An N atom (in C2H6N; bonded to 2 C, and to Si of the surface) of reacted SiH3(NMe2) (split into SiH3 (on Si) and C2H6N (on Si)) on bare Si(100), with buckled dimers (p(2×2)) (coverage 0.85 per nm²) was studied in HSE06 ΔSCF on r2SCAN+rVV10 geometries (remark: its lab check passed, but had no case like this; other products may be lower), where its core-level N 1s binding energy (from the vacuum level of the adsorbate-free surface, calibrated to one measured line) equals 403.22 eV.

Within r2SCAN+rVV10, a gain peak (mostly the Ge-H stretch of GeH bonded to three Ge) in the infrared difference spectrum (after less before, reacting groups only, field normal to the surface, 20 cm-1 line width) of the step SiH2Cl2(g) → SiHCl2* + H* (at two bonded surface atoms (bare Ge and bare Ge)) on Ge(110) surface with all other sites capped by H (1.4 nm² cell) (remark: not checked against measurements; this method's intensities are noisy on Si and Ge, and weak ones by twofold or more; the product may have lower forms) is found to have an infrared intensity gained (per cell, as that of one line of the same height) of 18 km/mol.